Simulation summary

Task: estimate the r2SCAN ΔSCF result for V$_\text{S}$ in sphalerite (zinc sulfide) (charge -2, atom: S with 4 Zn at 2.32 to 2.73 Å, 3.6 Å from the defect) (remark: such values missed their lab check, which had only other elements).
Answer: S 2p core-level shift relative to the perfect crystal -0.96 eV, initial-state contribution to the S 2p core-level shift relative to the perfect crystal -0.87 eV and ΔE$_B$(S 2p) due to final-state effects (vs. the pristine host) -0.09 eV

Q: What does PBE0-D3(BJ)//ωB97X-D3(BJ) give for the gas-phase dissociative ionization e⁻ + AsMe2(NHtBu) → AsMe(NHtBu)⁺ + CH3 + 2 e⁻ (remark: not checked against measurements)?
A: The thermochemical threshold at 0 K is 8.86 eV.

Q: What does PBEsol on r2SCAN geometries give for Ni-site V in amorphous Ni$_{50}$Ta$_{50}$ (averaged over sites) (remark: not checked against measurements; a learned potential made the glass; only 1 site gave a value; sites were chosen for an easy hop of the host's atom)?
A: The migration energy for exchange with a neighbouring Ni vacancy is 2.22 eV.

Task: estimate the RPBE on r2SCAN+rVV10 geometries result for a shorted capacitor of polar (Pca21) Hf0.5Zr0.5O2 (001) between O-ended RuO2(100) electrodes (8 cation planes thick, ordered alloy, rutile RuO2 strained to fit the film, abrupt single-domain model, polarization counted from cubic fluorite, with 1/2 N added for each outermost cation at its top interface, polarized toward the top interface) (remark: not checked against measurements; an energy is sensitive to spin; the reference film became distorted at an interface; includes any change in the interface's reconstruction).
Answer: uncorrected reaction energy for N uptake by the stoichiometric interface from N$_2$ at 0 K 2.00 eV per N added

Q: What does HSE give for Cd$_\text{Si}$ in zinc blende SiGe (an ordered alloy, charge -1, spin 1/2, about Cs symmetry, nucleus: Ge with 3 Si at 2.36 to 2.39 Å and 1 Cd at 2.52 Å, 4.14 Å from the atom with the most spin, mean of 2 alike) (remark: sensitive to the k-mesh; the isotropic part lacks core polarization)?
A: The a$_{iso}$(⁷³Ge) is -4.25 MHz and the b(⁷³Ge) (hyperfine tensor with A∥ = a + 2b) is -2.11 MHz.

Q: What does r2SCAN ΔSCF give for a Ga atom (with a share of the trapped electrons; neighbours O at 1.83, 1.92 and 1.94 Å; nearest metal Zn at 2.35 Å; 3.32 Å from the defect) at interstitial H (charge -1; as a hydroxyl; nearest metals Zn at 2.5 Å, Ga at 2.6 Å, Ga at 2.6 Å, Zn at 2.7 Å and Zn at 2.9 Å) in a-Ga-Zn-O (cation ratio Ga:Zn = 1:1) (remark: not checked against measurements; a learned potential made the glass; metals trap two of the electrons; without the cell's charged background, about 0.2 eV higher per unit of positive charge)?
A: The XPS chemical shift ΔE$_b$ of the Ga 2p level relative to its mean in the defect-free film is -0.89 eV.

Task: estimate the r²SCAN result for Si-doped GaP (F-43m, 3.9×10²⁰ cm⁻³, 1.56% of P sites substituted) (regularly spaced neutral dopants, constrained to the pristine r2SCAN cell, no SO coupling) (remark: not checked against measurements).
Answer: distance of E$_F$ below the VB edge (undoped host, equal number of holes, jellium countercharge) 0.137 eV

Task: estimate the HSE06 + transition-state theory with r2SCAN prefactors result for H_i in a-In-Si-O (In:Si = 5:1) (155-atom supercell, sample 6) (remark: a learned potential made the glass; the activation energy is too high, to judge by measurements on In-Ga-Zn oxides).
Answer: diffusion activation energy of the defect (charge state +1, 100–400 °C) 1.55 eV and base-10 logarithm of the diffusivity prefactor D$_0$ in cm²/s in the +1 charge state, 100–400 °C -1.5

Q: What does HSE06 on r2SCAN geometries give for an additional yttrium atom in the amorphous TiO$_2$ matrix (charge state q = +3, electron chemical potential at midgap, average over the cells' most stable sites) (remark: not checked against measurements; a learned potential made the glass; the glass settled further in some cells)?
A: The dissolution energy with respect to a free Y atom is -13.75 eV.

Task: estimate the ωB97M-V//r2SCAN+rVV10 result for the etch step SF4(g) → F (on 2 Sr) + F (on 3 Sr and 1 Ti) + SF2 (on 2 O and 2 Sr), with the surface's Ti-O, Sr-O and Sr-O parted (SF4 breaking its S-F bond) on bare SrO-terminated tetragonal SrTiO$_3$(001) (1.21 nm² slab cell) (remark: not checked against measurements; the path starts from an adduct; the saddle covers only a later part of the step).
Answer: E$_a$ from the initial state of the path 0.04 eV and E$_{TS}$ relative to the separated reactants -2.63 eV

Q: What does DD-PBE0 on HSE06 geometries give for Bi$_\text{Sn}$ in tetragonal rutile tin dioxide (charge 0, spin 1/2, about D2h symmetry)?
A: The N↑ − N↓ summed over all Bi atoms is 0.22 electrons, the N↑ − N↓ summed over all O atoms is 0.74 electrons and the N↑ − N↓ summed over all Sn atoms is 0.04 electrons.

Q: What does PBE0-D3(BJ)/SMD//B3LYP-D4 give for the aqueous cleavage of the Si-O bond of SiF3-OSiH3 (a cluster model of SiO2) by F⁻ (no further explicit waters, etchant at 1 mol/L, associative path) (remark: this method missed its lab check; with so few waters the separated reactants lie too high, so the etchant seems too reactive)?
A: The G(reactant complex) − G(separated reactants) at 25 °C is 17.3 kJ mol⁻¹, the Gibbs free energy change for forming the intermediate adduct from the separated reactants at 25 °C is -110.5 kJ mol⁻¹ and the relative free energy of the product complex (PC) at 25 °C, with the sum of the isolated reactants set to zero is 34.0 kJ mol⁻¹.

Task: estimate the r2SCAN-D4//ωB97X-D3(BJ) result for the product complex of the gas-phase silylation Ru(CH2CHCH2)2(cod) + Si2H6 → Ru(CH2CHCH2)(SiH3)(cod) + SiH3CH2CHCH2 (singlet; cod: 1,5-cyclooctadiene) (remark: not checked against measurements).
Answer: H − H(separated reactants) at 298 K -21.0 kJ mol⁻¹

Q: What does HSE06 on r2SCAN geometries give for an O atom (bonded to 2 In, 1 Ga and 1 Zn; 3.25 Å from the defect) at an O vacancy with one H 3.4 Å away (charge -1; as H on metal; the missing O was bonded to 3 In and 1 Zn; the metals nearest to the vacant site are Ga at 1.6 Å, In at 1.7 Å, In at 2.4 Å, Zn at 3.0 Å and In at 3.6 Å) in amorphous In-Ga-Zn oxide (In:Ga:Zn = 2:1:1) (remark: such values missed their lab check; a learned potential made the glass; metals trap two of the electrons, and in HSE06 such forms are almost never as stable as charge +1)?
A: The ¹⁷O quadrupole coupling constant (C_Q) is -3.84 MHz.

Q: What does r2SCAN+rVV10//rev-vdW-DF2 give for the reaction SiH3Cl* → SiH3* + Cl* on Si-terminated PtSi(011) (axes b < a < c) precovered with 6.3 Cl per nm² (1.58 nm² cell) (remark: not checked against measurements; the layer rearranges into a higher form than its reference, and a lower one may exist; the surface itself rearranges)?
A: The ΔE of reaction with adsorbates at infinite separation is 0.59 eV.

Q: What does rev-vdW-DF2//r2SCAN+rVV10 give for the etch reaction CdF2(s) + 2 HNMe2(g) → Cd(NMe2)2(g) + 2 HF(g) of bulk CdF2 (Fm-3m) (remark: only r2SCAN+rVV10 has a lab check's verdict)?
A: The overall reaction energy, normalized per atom removed is 3.72 eV.